| Crystal | Space group | System | Functional | Remark | Result |
|---|---|---|---|---|---|
| Fe4Co3 | I4/mmm | (100) surface, 5.6 Å film | DFT-HSE06 | doubtful: the cells may be in different spin or electronic states, so their differences needn't come from the stated change | electronic density of states near the Fermi level (within about 0.2 eV) 0.284 states/eV per atom; spin polarization near E_F -25.85 %; maximum local spin moment 3.489 Bohr magnetons |
| Sc9Ga3O2 | P-3m1 | Al substituting for Ga (site 2 of 2), 1 in 6 | DFT-PBEsol | - | ΔE_sub 0.4 eV |